DFT results

Ca2SbCl (R-3m) by r2SCAN, of the electrons alone, at long wavelengths -> double refraction 0.275, refractive index (RI) 2.443